Calculated properties

r²SCAN run on Pd3Bi2S2 (I213), (310) surface finished: surface energy = 0.66 J/m²
vdW-DF-cx run on ilmenite-type TiSnO3 (R-3), (0001) surface finished: surface energy = 0.12 J/m²
r2SCAN+rVV10 run on KSnP(10-11) surface (P6_3mc) (remark: may be polar) finished: surface energy = 0.68 J/m²
r²SCAN run on Mg3Co2O6(110) surface (C2/m), no spin finished: surface energy = 1.78 J/m²
r²SCAN run on ScZrOs2(311) surface (Fm-3m), another cut finished: surface energy = 2.58 J/m²
GGA-PBE run on Ba2Rh(111) surface (Fm-3m) finished: surface energy = 0.32 J/m²
r²SCAN run on Ni2ZrSn (Fm-3m), (110) surface, no spin finished: surface energy = 1.56 J/m²
r2SCAN+rVV10 run on LuAuBi (F-43m), (111) surface finished: surface energy = 0.61 J/m²
r2SCAN+rVV10 run on AcPtSn(101) surface (Pnma) finished: surface energy = 0.94 J/m²
r2SCAN+rVV10 run on ScTaF8 (Pm-3m), (111) surface (remark: perhaps lowered by a distortion) finished: surface energy = 0.63 J/m²
r²SCAN run on DyMgSi(102) surface (Pnma) finished: surface energy = 1.18 J/m²
r²SCAN run on ThOS(001) surface (P4/nmm) finished: surface energy = 0.57 J/m²
r²SCAN run on BaCuC(11-2) surface (C2/m) finished: surface energy = 0.43 J/m²
r²SCAN run on PaRu3B(110) surface (Pm-3m) finished: surface energy = 2.66 J/m²
r2SCAN+D4 run on Cu2HfBr6(10-14) surface (R-3) finished: surface energy = 0.12 J/m²
r²SCAN run on D023 ZrAl3(001) surface finished: surface energy = 1.70 J/m²